compound  symmetry  case  functional  result
SbSe2  -  Sn incorporated on the Sb sublattice (Sn_Sb) in a sheet, 1-in-12 replacement  DFT (PBEsol)  work function φ 5.31 eV
Al4PAsSb2  Cm  (010) surface, 8.3 Å film  DFT (PBEsol)  ionization potential (IP) 5.19 eV
Pd6AuAg  P4/mmm  neutral antisite Ag on the Au sublattice (Ag_Au), 32-atom supercell  mBEEF  N(E) within ~0.4 eV of EF 1.019 states/eV per atom
In4GaAsSb4  R3m  neutral native As interstitial (As_i), 30-atom supercell  DFT (r2SCAN)  largest displacement of a host atom 1.650 Å